Computed values

When the (110) ThMg surface (Pm-3m, #221) is calculated with r2SCAN, the electron work function is 3.60 eV.
When the (023) Nb3BeC surface (Cmcm, #63) is calculated with r2SCAN, the electron work function is 4.49 eV.